Simulation summary

LDA gives the noncentrosymmetric orthorhombic Pca2₁ polymorph of ZrO2 ((111) film at +1% biaxial strain, uniform polarization reversal with oxygen crossing the cation planes, through Pbcm) (remark: not checked against measurements) a transition-state energy for polarization switching, relative to the initial polar state of 145.5 meV per formula unit and a spontaneous polarisation along c, taken as half the switched charge of 67.5 μC cm⁻². r2SCAN+rVV10 gives V-doped polar orthorhombic (Pca2_1) Hf0.5Zr0.5O2 with V on 12.5% of the cation sites and compensating vacancies on 3.12% of the cation sites (stress-free, one quasi-random Zr14Hf13V4O64 cell, uniform polarization reversal with oxygen crossing the cation planes, through Pbcm) (remark: not checked against measurements) a transition-state energy for polarization switching, relative to the initial polar state of 131.4 meV per formula unit, an E_reversed − E_initial (dopants fixed in place) of 1.1 meV per formula unit and a spontaneous polarisation along c, taken as half the switched charge of 85.2 μC cm⁻². r2SCAN+rVV10 gives polar orthorhombic (Pca21) HfO2 with uncompensated vacancies on 1.56% of the O sites ((001) film at +2% biaxial strain, Hf32O63 cell, lowest unconstrained path found for polarization reversal in 32 formula units) (remark: not checked against measurements; the path passes a structure below both polar states; the saddle is unconfirmed; its saddle is one of uniform reversal; a path that begins at a vacancy wasn't tried) a transition-state energy for polarization switching, relative to the initial polar state of 30.0 meV per formula unit. HSE06 on r2SCAN+rVV10 geometries gives Al-doped polar orthorhombic HfO2 (Pca2₁) with Al on 6.25% of cation sites and charge-compensating vacancies on 1.56% of O sites ((111) film at 0% biaxial strain, one quasi-random Hf30Al2O63 cell, lowest unconstrained path found for polarization reversal in 32 formula units) (remark: not checked against measurements) a transition-state energy for polarization switching, relative to the initial polar state of 37.6 meV per formula unit. r2SCAN+rVV10 gives Fe-doped polar orthorhombic HfO2 (Pca2₁) with Fe on 12.5% of cation sites and charge-compensating vacancies on 3.12% of O sites (stress-free, one quasi-random Hf28Fe4O62 cell, lowest unconstrained path found for polarization reversal in 32 formula units) (remark: not checked against measurements; the saddle is unconfirmed) a transition-state energy for polarization switching, relative to the initial polar state of 68.2 meV per formula unit. HSE06 on r2SCAN+rVV10 geometries predicts that wurtzite AlN co-doped with Zn (25% of cation sites) and Si (25% of cation sites) (stress-free, one quasi-random Al24Zn12Si12N48 cell, uniform polarization reversal through the layered hexagonal structure) (remark: not checked against measurements) has a transition-state energy for polarization switching, relative to the initial polar state of 388.2 meV per formula unit. GGA-PBEsol predicts that wurtzite AlN with Dy on 4.17% of the cation sites (stress-free, one quasi-random Al46Dy2N48 cell, uniform polarization reversal through the layered hexagonal structure) (remark: not checked against measurements) has a transition-state energy for polarization switching, relative to the initial polar state of 192.3 meV per formula unit, an E_reversed − E_initial (dopants fixed in place) of 0.0 meV per formula unit and a spontaneous polarisation along c, taken as half the switched charge of 130.6 μC cm⁻². r2SCAN+rVV10 predicts that wurtzite ZnO containing 66.7 at.% magnesium relative to total cations ((0001) film at -2% biaxial strain, one quasi-random Mg32Zn16O48 cell, lowest unconstrained path found for polarization reversal in 48 formula units) (remark: not checked against measurements) has a transition-state energy for polarization switching, relative to the initial polar state of 69.0 meV per formula unit. HSE06 on r2SCAN+rVV10 geometries gives Mg-doped polar orthorhombic HfO2 (Pca2₁) with Mg on 3.12% of cation sites and charge-compensating vacancies on 1.56% of O sites ((111) film at +2% biaxial strain, one quasi-random Hf31MgO63 cell, uniform polarization reversal through the tetragonal structure) (remark: not checked against measurements; the tetragonal structure is distorted) a transition-state energy for polarization switching, relative to the initial polar state of 49.6 meV per formula unit. GGA-PBEsol predicts that Hf0.5Zr0.5O2:(V,N) in the polar Pca2₁ phase, 12.5% cation-site V and 6.25% anion-site N (stress-free, one quasi-random Hf14Zr14V4O60N4 cell, uniform polarization reversal with oxygen crossing the cation planes, through Pbcm) (remark: not checked against measurements) has a transition-state energy for polarization switching, relative to the initial polar state of 171.5 meV per formula unit, an E_reversed − E_initial (dopants fixed in place) of 76.5 meV per formula unit and a spontaneous polarisation along c, taken as half the switched charge of 79.4 μC cm⁻². LDA gives wurtzite Al0.75Sc0.25N containing 16.7 at.% lanthanum relative to total cations ((0001) film at +2% biaxial strain, one quasi-random Al28Sc12La8N48 cell, lowest unconstrained path found for polarization reversal in 48 formula units) (remark: not checked against measurements) a transition-state energy for polarization switching, relative to the initial polar state of 23.5 meV per formula unit. LDA gives Hf0.5Zr0.5O2:Ti (Pca2₁, Ti on 6.25% of cation sites) ((001) film at 0% biaxial strain, one quasi-random Hf15Zr15Ti2O64 cell, uniform polarization reversal with the polar and spacer layers swapping roles) (remark: not checked against measurements) a transition-state energy for polarization switching, relative to the initial polar state of 58.4 meV per formula unit, an E_reversed − E_initial (dopants fixed in place) of -0.1 meV per formula unit and a spontaneous polarisation along c, taken as half the switched charge of 57.2 μC cm⁻². r²SCAN predicts that polar orthorhombic (Pca21) Hf0.5Zr0.5O2 with Gd on 6.25% of the cation sites and compensating vacancies on 1.56% of the O sites ((111) film at +3% biaxial strain, one quasi-random Hf15Zr15Gd2O63 cell, lowest unconstrained path found for polarization reversal in 32 formula units) (remark: not checked against measurements) has a transition-state energy for polarization switching, relative to the initial polar state of 9.9 meV per formula unit. r²SCAN predicts that Pca21-phase HfO2 doped with 12.5% Al and 6.25% Ge (cation-site basis) and containing 3.12% compensating O vacancies (O-site basis) (stress-free, one quasi-random Hf26Al4Ge2O62 cell, uniform polarization reversal through the tetragonal structure) (remark: not checked against measurements; the polar phase is strongly distorted; the tetragonal structure is distorted) has a transition-state energy for polarization switching, relative to the initial polar state of 37.5 meV per formula unit, an E_reversed − E_initial (dopants fixed in place) of 22.9 meV per formula unit and a spontaneous polarisation along c, taken as half the switched charge of 30.0 μC cm⁻². LDA gives wurtzite Al0.75Sc0.25N with La on 8.33% of the cation sites ((0001) film at +2% biaxial strain, one quasi-random Al32Sc12La4N48 cell, uniform polarization reversal through the layered hexagonal structure) (remark: not checked against measurements) a transition-state energy for polarization switching, relative to the initial polar state of 185.0 meV per formula unit, an E_reversed − E_initial (dopants fixed in place) of 24.9 meV per formula unit and a spontaneous polarisation along c, taken as half the switched charge of 96.9 μC cm⁻². r²SCAN predicts that wurtzite AlN with B on 4.17% of the cation sites ((0001) film at +2% biaxial strain, one quasi-random Al46B2N48 cell, lowest unconstrained path found for polarization reversal in 48 formula units) (remark: not checked against measurements) has a transition-state energy for polarization switching, relative to the initial polar state of 76.5 meV per formula unit. LDA predicts that Gd-doped polar orthorhombic ZrO2 (Pca2₁) with Gd on 6.25% of cation sites and charge-compensating vacancies on 1.56% of O sites ((001) film at 0% biaxial strain, one quasi-random Zr30Gd2O63 cell, uniform polarization reversal through the tetragonal structure) (remark: not checked against measurements) has a transition-state energy for polarization switching, relative to the initial polar state of 24.9 meV per formula unit, an E_reversed − E_initial (dopants fixed in place) of 15.8 meV per formula unit and a spontaneous polarisation along c, taken as half the switched charge of 49.5 μC cm⁻². r²SCAN gives wurtzite GaN ((0001) film at +3% biaxial strain, uniform polarization reversal through the layered hexagonal structure) (remark: not checked against measurements) a transition-state energy for polarization switching, relative to the initial polar state of 444.0 meV per formula unit. r2SCAN+rVV10 gives wurtzite AlN co-doped with Zn (8.33% of cation sites) and Ta (4.17% of cation sites) (stress-free, one quasi-random Al42Zn4Ta2N48 cell, uniform polarization reversal through the layered hexagonal structure) (remark: not checked against measurements) a transition-state energy for polarization switching, relative to the initial polar state of 211.3 meV per formula unit, an E_reversed − E_initial (dopants fixed in place) of 1.9 meV per formula unit and a spontaneous polarisation along c, taken as half the switched charge of 132.3 μC cm⁻². GGA-PBEsol gives Y-doped polar orthorhombic Hf0.5Zr0.5O2 (Pca2₁) with Y on 6.25% of cation sites and charge-compensating vacancies on 1.56% of O sites ((111) film at -3% biaxial strain, one quasi-random Hf15Zr15Y2O63 cell, uniform polarization reversal with oxygen crossing the cation planes, through Pbcm) (remark: not checked against measurements) a transition-state energy for polarization switching, relative to the initial polar state of 127.8 meV per formula unit, an E_reversed − E_initial (dopants fixed in place) of 12.3 meV per formula unit and a spontaneous polarisation along c, taken as half the switched charge of 66.2 μC cm⁻². HSE06 on r2SCAN+rVV10 geometries predicts that HfO2:Ti (Pca2₁, Ti on 6.25% of cation sites) ((001) film at -2% biaxial strain, one quasi-random Hf30Ti2O64 cell, lowest unconstrained path found for polarization reversal in 32 formula units) (remark: not checked against measurements; the path passes a structure below both polar states) has a transition-state energy for polarization switching, relative to the initial polar state of 33.9 meV per formula unit. LDA gives wurtzite AlN containing 25 at.% lutetium relative to total cations (stress-free, one quasi-random Al36Lu12N48 cell, lowest unconstrained path found for polarization reversal in 48 formula units) (remark: not checked against measurements) a transition-state energy for polarization switching, relative to the initial polar state of 74.1 meV per formula unit. GGA-PBEsol gives w-AlN:La with La at 16.7% of cation sites, located in every other (0001) cation plane (stress-free, Al40La8N48 cell, lowest unconstrained path found for polarization reversal in 48 formula units) (remark: not checked against measurements) a transition-state energy for polarization switching, relative to the initial polar state of 55.0 meV per formula unit. LDA gives ZrO2:(La,F) in the polar Pca2₁ phase, 3.12% cation-site La and 1.56% anion-site F (stress-free, one quasi-random Zr31LaO63F cell, lowest unconstrained path found for polarization reversal in 32 formula units) (remark: not checked against measurements; its saddle is one of uniform reversal) a transition-state energy for polarization switching, relative to the initial polar state of 32.4 meV per formula unit.